rVV10 gives the neutral hafnium vacancy (next to 6 Te) in trigonal Hf₂TaSe₃Te₃ (P3m1, trigonal) (36-atom supercell) a near-Fermi-level density of states (DOS, window half-width ≈ 0.4 eV) of 0.490 states/eV per atom.
rMS-RPBEl gives a free-standing 2D crystal of monoclinic In₂Ga₄Te₃Se₃ (Cm, monoclinic) (N = 2 layers) (remark: doubtful) a valence band maximum below the vacuum level of 5.27 eV.
r2SCAN gives tetragonal ZrRhAu (I4mm, tetragonal) a near-Fermi-level density of states (DOS, window half-width ≈ 0.2 eV) of 0.591 states/eV per atom and a mean Fermi speed of 3.037 10⁵ m/s.
LDA gives the rhombohedral AgMnSe₂ (112̄0) surface (R3m, rhombohedral) (film thickness 5.5 Å) (remark: not the ground state) a near-Fermi-level density of states (DOS, window half-width ≈ 0.2 eV) of 0.545 states/eV per atom, a spin polarisation in the vicinity of the Fermi level of 4.05 % and a largest local spin magnetic moment μ_spin of 3.759 μB.
HISS predicts that tetragonal V₈Ru (I4/mmm, tetragonal) has a calculated energy gap of 0.00 eV.
HSE06 predicts that the (010) surface of Li2TlCl3 (Immm) (12.8 Å film) has an E_vac − E_CBM of 2.59 eV.
r2SCAN gives a neutral native barium interstitial in tetragonal BaIrRhB₂ (I4̄m2, tetragonal) (25-atom supercell) a maximum change in position of a host atom of 0.599 Å.
SevenNet-l3i5 (machine-learned potential) gives niobium substituting for copper (site 1 of 2) in kesterite CZTSe (1 out of 10) an energy of substitution of 0.65 eV.
HISS predicts that the tetragonal InGa₄P₂As₃ (100) surface (I4̄m2, tetragonal) (film thickness 8.0 Å) has an E_vac − E_CBM of 3.81 eV.
rVV10 predicts that a neutral W vacancy (site 2 of 3) in Ta2W3S9Se (R3m) (45-atom cell, from the pure elements) has an E_f of 4.78 eV.
PBEsol+SOC predicts that a (110) slab of orthorhombic VO₂ (vanadium dioxide) (Cmcm, orthorhombic) (film thickness 4.7 Å) has a near-Fermi-level density of states (DOS, window half-width ≈ 0.2 eV) of 0.581 states/eV per atom, a largest local spin magnetic moment μ_spin of 1.597 μB and a maximum on-site orbital magnetic moment (absolute value) of 0.052 μB.
r2SCAN predicts that tetragonal Sr₂CuSb (I4/mmm, tetragonal) has a calculated energy gap of 0.42 eV.
Hartree-Fock predicts that copper substituting for beryllium in orthorhombic Fr₂BeSe₂ (Ibam, orthorhombic) (1 out of 6) has a net μ_spin per cell of 1 μB and a largest local spin magnetic moment μ_spin of 0.959 μB.
PBEsol gives a (0001) slab of hexagonal CeBr₃ (cerium bromide) (P6₃/m, hexagonal) (film thickness 12.9 Å) a largest local spin magnetic moment μ_spin of 1.046 μB.
PBEsol predicts that the monoclinic WAlO₄ (110) surface (C2/m, monoclinic) (film thickness 9.7 Å) has a valence band maximum below the vacuum level of 5.40 eV.
r2SCAN gives Ca4In2Ga2PN3 (I4mm) a ΔH_mix relative to Ca₂InGaN₂ (P4mm) and Ca₂InGaP₂ (P4mm) of 70.20 meV atom⁻¹.